Computed values

When the gas-phase ion-pair formation e⁻ + CuCp(thf) → CuCp⁻ + THF⁺ + e⁻ (thf: tetrahydrofuran) is calculated with r2SCAN-D4//ωB97X-D3(BJ) (remark: not checked against measurements; a structure keeps a stray imaginary mode), the thermochemical threshold energy at 0 K is 9.16 eV.
We ran HSE06 on r2SCAN geometries on a Zn atom (bonded to 4 O; to 5 O without the defect; 2.53 Å from the defect) at an O vacancy (charge 0; the missing O was bonded to 2 Ga and 2 Zn; nearest metals Ga at 1.5 Å, Ga at 1.7 Å, Zn at 2.5 Å, Zn at 2.6 Å and Ga at 3.3 Å) in a-GaZnO (Ga:Zn = 5:1) (remark: such values missed their lab check; a learned potential made the glass) and found that its quadrupole coupling C_Q of ⁶⁷Zn is 35.3 MHz.